Calculated properties

| crystal | case | functional | remark | result |
|---|---|---|---|---|
| the reaction RuF5* + B* → RuF4* + BF* on Ru(0001) | - | harmonic transition-state theory on RPBE//rev-vdW-DF2 | further bonds break past the saddle | log10 of the forward rate constant in s⁻¹ (200 °C, per site at unit coverages) 5.5; log10 of the forward rate constant in s⁻¹ (300 °C, per site at unit coverages) 6.7; log10 of the forward rate constant in s⁻¹ (400 °C, per site at unit coverages) 7.6; log10 of the backward rate constant in s⁻¹ (300 °C, per site at unit coverages) -9.6 |
| SiH₄* dissociation to SiH₃* + H* on Br/Mo(110) with 3.6 Br atoms/nm² | slab cell with a surface area of 1.12 nm² | harmonic transition-state theory on r²SCAN+rVV10//rev-vdW-DF2 | the same calculation in rev-vdW-DF2 missed its lab check on clean surfaces' barriers; an adsorbed state may be short-lived; it may split as it lands | log10 of the forward rate constant in s⁻¹ (200 °C) 12.3; log10 of the forward rate constant in s⁻¹ (300 °C) 12.4; log10 of the forward rate constant in s⁻¹ (400 °C) 12.5 |